Simulation summary

In6PAs5 (Pm) was studied in DFT-PBEsol, where its formation energy per atom equals -0.19 eV atom⁻¹.
Within DFT-r2SCAN, LaNi2SiGe (I4mm) is found to have an average DOS within approximately ±0.2 eV of the Fermi level of 0.723 states/eV per atom.
In$_2$NSb(11-20) surface (R3m) (t$_{film}$ = 3.9 Å) was studied in DFT-PBEsol, where its electron affinity χ equals 4.00 eV.
Within DFT (LDA), CdNiCl$_4$ (C2/m) is found to have a maximum spin magnetic moment on a single atom of 1.377 Bohr magnetons.
ordered Ga$_{0.25}$Al$_{0.75}$Sb(11-20) surface (R3m) (t$_{film}$ = 4.4 Å) was studied in r2SCAN+D3(BJ), where its electron affinity χ equals 3.71 eV.
Within rev-vdW-DF2, a free-standing 2D crystal of ordered W$_{0.5}$Mo$_{0.5}$O$_3$ (Amm2) (3-layer) is found to have an average nearest-neighbor distance ⟨d$_{NN}$⟩ of 1.811 Å, a thickness excluding van der Waals radii of 21.16 Å and an average interlayer distance d of 7.382 Å.
Within DFT (LDA), a free-standing 2D crystal of AlGa$_2$N$_3$ (Fmm2) (1 monolayer) is found to have an ionization potential (IP) of 5.64 eV.
MgCu2-type ZrV$_2$ was studied in optB86b-vdW, where its average DOS within approximately ±0.4 eV of the Fermi level equals 1.838 states/eV per atom.
Within DFT-PBEsol, CoNi$_2$Si$_6$(10-10) surface (P-3m1) (t$_{film}$ = 9.8 Å) is found to have a surface energy per unit area of 1.82 J m-2.
Within PBE+D3(BJ), a free-standing 2D crystal of VPt$_3$Se$_8$ (P-3m1) (2-layer) is found to have an average DOS within approximately ±0.2 eV of the Fermi level of 0.344 states/eV per atom, a spin polarization near E$_F$ of 70.88 % and a maximum spin magnetic moment on a single atom of 1.440 Bohr magnetons.
Within DFT-PBE, AgCu$_3$O$_2$ (R-3m) is found to have a calculated E$_{gap}$ of 0.66 eV.
Within PBE0@PBE, ordered Ge$_{0.5}$Si$_{0.5}$O$_2$(010) surface (Cmmm) (t$_{film}$ = 9.2 Å) is found to have an ionization potential (IP) of 9.28 eV.
Within DFT-PBE, the (100) VReSi4 surface (C2/m) (7.7 Å slab) is found to have an average DOS within approximately ±0.2 eV of the Fermi level of 0.658 states/eV per atom.
A sheet of WSSe (P-3m1) (1 layer) was studied in PBE+D3(BJ) (remark: doubtful), where its ionization potential (IP) equals 5.73 eV.
Within rSCAN, SnGe$_2$SeTe$_2$(11-20) surface (P3m1) (t$_{film}$ = 6.3 Å) (remark: doubtful: it includes the strain energy of another functional's geometry) is found to have a surface energy per unit area of 0.34 J m-2.
Within DFT-PBE, Sr$_2$ZrTiO$_6$ (I4/m) (remark: doubtful: it includes the strain energy of another functional's geometry) is found to have a formation energy per atom of -3.34 eV atom⁻¹.
B-Ta$_2$O$_5$(001) surface (t$_{film}$ = 5.4 Å) was studied in HSEsol, where its ionization potential (IP) equals 8.62 eV.
A sheet of SnBiSbTe4 was studied in DFT-PBEsol, where its electron affinity χ equals 4.36 eV.
Within HSE06@PBE, As substituting for Se in a sheet of GaSe (1 in 18) is found to have a total spin magnetic moment of the cell of 1 Bohr magnetons and a maximum spin magnetic moment on a single atom of 0.150 Bohr magnetons.
Within DFT-PBEsol, Mg$_{Ge}^{×}$ in Mg$_2$GeSiO$_6$ (R3) (cell size N$_{atoms}$ = 40) is found to have a total spin magnetic moment of the cell of 2 Bohr magnetons and a maximum spin magnetic moment on a single atom of 0.110 Bohr magnetons.
Within rev-vdW-DF2, SrAgSF(100) surface (P4/nmm) (t$_{film}$ = 8.1 Å) is found to have an ionization potential (IP) of 4.06 eV.
orthorhombic Ca$_2$Sn(001) surface (t$_{film}$ = 19.2 Å) was studied in rev-vdW-DF2, where its work function φ equals 3.39 eV.
Within PW91, a free-standing 2D crystal of ordered Sb$_2$S$_{1.5}$Te$_{1.5}$ (remark: doubtful) is found to have an ionization potential (IP) of 5.91 eV.
Within rSCAN, Pb substituting for Al in α-NaAlO2 (R-3m) (under +1.2% of biaxial strain in the (0001) plane (on the ordered crystal's own axes), 1 in 7) is found to have a total spin magnetic moment of the cell of 1 Bohr magnetons and a maximum spin magnetic moment on a single atom of 0.259 Bohr magnetons.
Within DFT-PBEsol, ordered Hf$_{0.5}$Zr$_{0.5}$N(11-20) surface (P-6m2) (t$_{film}$ = 7.9 Å) is found to have a work function φ of 3.87 eV.
Within DFT-PBEsol, the (110) surface of CoCu2 (C2/m) (7.1 Å film) is found to have an average nearest-neighbor distance ⟨d$_{NN}$⟩ of 2.375 Å, a height difference between the highest and lowest nuclei in the film of 6.089 Å and a minimum interatomic distance of 2.255 Å.
Within DFT-PBEsol, Ni6PGaSn (P-6) is found to have a volume per atom of 12.1 Å3/atom.
α-GeTe(11-20) surface (R3m) (t$_{film}$ = 6.2 Å) was studied in SevenNet-l3i5 (machine-learned potential), where its surface energy per unit area equals 0.41 J m-2.
Within GFN1-xTB (tight binding), ordered Ga$_{0.75}$Al$_{0.25}$P (Cm) is found to have a volume per atom of 22.2 Å3/atom.
Within SevenNet-0+D3(BJ) (machine-learned potential), ScInAl2O6 (R3) is found to have a B$_0$ of 179 GPa.
In$_3$Ga$_3$P$_5$Sb (Pm) was studied in PET-OMat-S (machine-learned potential), where its volume per atom equals 25.0 Å3/atom.
Al substituting for Ge in Y2Ti2GeSi (P4mm) (1 in 4) was studied in DFT (LDA), where its lattice constant a equals 3.968 Å, its c-axis length equals 7.510 Å, its average bond length at the dopant site (9 nearest neighbors) equals 2.873 Å and its relative variation of the volume per atom equals 0.838 %.